With harmonic transition-state theory on RPBE//rev-vdW-DF2, we obtain for the reaction HCOOH* → COOH* + H* on Ru(10-15) precovered with 1.8 acac per nm² (1.69 nm² cell, acac: acetylacetonate) (remark: the saddle is mainly another motion than the bond's breaking) a log10 of the forward rate constant in s⁻¹ (200 °C) of 12.7, a log10 of the forward rate constant in s⁻¹ (300 °C) of 12.8, a log10 of the forward rate constant in s⁻¹ (400 °C) of 12.9 and a log10 of the backward rate constant in s⁻¹ (300 °C, per site at unit coverages) of 4.2.

With harmonic transition-state theory on rev-vdW-DF2, we obtain for dissociation of adsorbed CF into C* and F* on Rh(100) (remark: this method missed its lab check on barriers) a log10 of the forward rate constant in s⁻¹ (200 °C) of 3.3, a log10 of the forward rate constant in s⁻¹ (300 °C) of 5.1, a log10 of the forward rate constant in s⁻¹ (400 °C) of 6.3 and a log10 of the backward rate constant in s⁻¹ (300 °C, per site at unit coverages) of 1.0.

With harmonic transition-state theory on optB88-vdW//rev-vdW-DF2, we obtain for the conversion of adsorbed RuHF4 and adsorbed hydrogen into adsorbed RuF4 and adsorbed H2 on Al/Ru-terminated RuAl(110) (remark: the same calculation in rev-vdW-DF2 missed its lab check on barriers; only an estimate, as no saddle converged) a log10 of the forward rate constant in s⁻¹ (200 °C, per site at unit coverages) of 0.1, a log10 of the forward rate constant in s⁻¹ (300 °C, per site at unit coverages) of 2.4, a log10 of the forward rate constant in s⁻¹ (400 °C, per site at unit coverages) of 4.1 and a log10 of the backward rate constant in s⁻¹ (300 °C, per site at unit coverages) of -1.2.

Calculations on the surface reaction Ir(CH2CHCH2)(CO)3(ads) + O(ads) → Ir(CH2CHCH)(CO)3(ads) + OH(ads) on Ir(111) bearing 7.4 preadsorbed O per nm² (slab cell with a surface area of 1.61 nm²) with harmonic transition-state theory on rev-vdW-DF2 (remark: this method missed its lab check on clean surfaces' barriers; a ligand is bound by another atom than usual; an adsorbed state may be short-lived; the barrier may be far too high, as the path may not begin at the reactant's lowest pose; may be too fast, as any rise to the separated fragments isn't counted) yield a log10 of the forward rate constant in s⁻¹ (200 °C, per site at unit coverages) of -2.9, a log10 of the forward rate constant in s⁻¹ (300 °C, per site at unit coverages) of 0.0 and a log10 of the forward rate constant in s⁻¹ (400 °C, per site at unit coverages) of 2.1.

Calculations on the reaction SiFN(CH3)2* → SiN(CH3)2* + F* on Ni/Si-terminated NiSi(010) (axes b < a < c) with harmonic transition-state theory on RPBE//rev-vdW-DF2 yield a log10 of the forward rate constant in s⁻¹ (200 °C) of 7.3, a log10 of the forward rate constant in s⁻¹ (300 °C) of 8.6, a log10 of the forward rate constant in s⁻¹ (400 °C) of 9.4 and a log10 of the backward rate constant in s⁻¹ (300 °C, per site at unit coverages) of 9.7.

Calculations on the reaction Al(CH3)3I* + MoO2I* → Al(CH3)2I* + MoO2(CH3)I* on Mo(111) with harmonic transition-state theory on rev-vdW-DF2 (remark: this method missed its lab check on barriers; a pose with a barely broken bond is lower; the path may rise further; only an estimate, as no saddle converged) yield a log10 of the forward rate constant in s⁻¹ (200 °C, per site at unit coverages) of 0.9, a log10 of the forward rate constant in s⁻¹ (300 °C, per site at unit coverages) of 2.9 and a log10 of the forward rate constant in s⁻¹ (400 °C, per site at unit coverages) of 4.4.

With harmonic transition-state theory on optB88-vdW//rev-vdW-DF2, we obtain for the reaction Al(CH3)* → Al* + CH3* on Al/Ni-terminated NiAl(110) precovered with 5.3 Al(CH3) per nm² (slab cell with a surface area of 0.94 nm²) (remark: the same calculation in rev-vdW-DF2 missed its lab check on clean surfaces' barriers) a log10 of the forward rate constant in s⁻¹ (200 °C) of -5.7, a log10 of the forward rate constant in s⁻¹ (300 °C) of -2.5, a log10 of the forward rate constant in s⁻¹ (400 °C) of -0.3 and a log10 of the backward rate constant in s⁻¹ (300 °C, per site at unit coverages) of 8.9.

Calculations on the reaction SiCl* → Cl* + Si* on Si-terminated tetragonal WSi2(112) precovered with 12.1 O per nm² (slab cell with a surface area of 1.24 nm²) with harmonic transition-state theory on rev-vdW-DF2 (remark: this method missed its lab check on clean surfaces' barriers; the surface itself rearranges; the layer rearranges into a higher form than its reference, and a lower one may exist; an adsorbed state may be short-lived; the barrier may be far too high, as the path may not begin at the reactant's lowest pose; the saddle has no imaginary mode on a rigid slab; may include a further rebuilding of the surface) yield a log10 of the forward rate constant in s⁻¹ (200 °C) of 7.0, a log10 of the forward rate constant in s⁻¹ (300 °C) of 8.0 and a log10 of the forward rate constant in s⁻¹ (400 °C) of 8.6.

Calculations on SiI3CH2CHCH2* → CH2CHCH2* + SiI3* on Co/Si-terminated CoSi2(110) with harmonic transition-state theory on optB88-vdW//rev-vdW-DF2 (remark: the same calculation in rev-vdW-DF2 missed its lab check on barriers) yield a log10 of the forward rate constant in s⁻¹ (200 °C) of 1.4, a log10 of the forward rate constant in s⁻¹ (300 °C) of 3.6, a log10 of the forward rate constant in s⁻¹ (400 °C) of 5.2, a log10 of the backward rate constant in s⁻¹ (300 °C, per site at unit coverages) of -3.4 and a log10 of the reaction probability per collision from the gas (300 °C) of -1.3.